Formula & Symmetry & Functional & Result \\
\hline
monoclinic Ca$_2$Rh$_2$Ga$_3$ & C2/m, monoclinic & r2SCAN & shear elastic modulus 37.6 GPa; modulus of elasticity 97.4 GPa; Poisson's ratio ν 0.29; ρ$_{calc}$ 6.05 g cm⁻³; B 74.0 GPa; elastic anisotropy index Aᵁ 1.6 \\
trigonal Ba$_3$MgRu$_2$O$_9$ & P$\bar{3}$m1, trigonal & r2SCAN & distance to the convex hull 12 meV/atom; cohesive energy 5.39 eV atom⁻¹; ρ$_{calc}$ 6.63 g cm⁻³ \\
tetragonal Ca$_2$Zn$_4$AlSi$_3$ & P$\bar{4}$m2, tetragonal & r2SCAN & ρ × λ (worst axis) 103 ×10⁻¹⁶ Ω m² \\
TiTaC & P3m1 & r2SCAN & L* 75; a* value 0.00; CIE b* 3; metric chroma C*$_{ab}$ 3 \\
Ca3PaPu2N6 & C2/m & r2SCAN & Pa–N nearest-neighbor distance 2.32 angstrom; Pu–N nearest-neighbor distance 2.41 angstrom; Ca–N nearest-neighbor distance 2.55 angstrom \\
rhombohedral CaY$_2$Cu$_2$Al$_7$ & R$\bar{3}$m, rhombohedral & r2SCAN & electric field gradient V$_{zz}$ at Ca 0.98 ×10²¹ V/m²; η$_Q$(Ca) 0.00; size of the Ca NMR quadrupolar coupling C$_Q$ 0.963 MHz; highest ν$_{NQR}$(Ca) 0.206 MHz; electric field gradient V$_{zz}$ at Y 2.01 ×10²¹ V/m²; η$_Q$(Y) 0.00 \\
Ti6RuAs2 & P-62m & r2SCAN & As 4p orbital occupancy per atom 3.9; band center ε_4p − E$_F$ of occupied As states -4.15 eV \\
rhombohedral NaBa$_3$NpO$_6$ & R$\bar{3}$c, rhombohedral & HSE06 & computed E$_g$^dir 3.09 eV \\
orthorhombic Sr$_3$Ag$_4$Sn$_4$ & Immm, orthorhombic & r2SCAN & DOS at E$_F$ 0.40 per eV per atom \\
trigonal La$_2$YAs$_3$ & P$\bar{3}$m1, trigonal & r²SCAN+rVV10 & elastic constant C$_{11}$ 135 GPa; elastic constant C$_{12}$ 38.4 GPa; elastic constant C$_{13}$ 51.8 GPa; elastic constant C$_{33}$ 124 GPa; elastic constant C$_{44}$ 61.8 GPa; elastic constant C$_{14}$ 18.5 GPa \\
Ag2Au3Ga2 & C2/m & r2SCAN & real permittivity ε′ at 633 nm -20; imaginary part of the relative permittivity at 633 nm 21 \\
CsEr2Ag3Te5 & Cmcm & r²SCAN+rVV10 & effective mass of electrons 0.56 m_0 \\
Cs3Ag2YF9 & P-3m1 & r2SCAN & computed E$_g$ (insulating spin channel) 4.05 eV \\
trigonal Li$_2$PmCoH$_8$ & P$\bar{3}$m1, trigonal & r2SCAN & energy spacing of the two uppermost valence bands 1.05 eV \\
hexagonal Ag$_2$Ga$_6$Al & P$\bar{6}$m2, hexagonal & r2SCAN & ρ × λ (worst axis) 9.21 ×10⁻¹⁶ Ω m² \\
HfFe4Ni15 & P4/mmm & r2SCAN & volume scaling exponent of the magnetic moment 0.51; B 207 GPa \\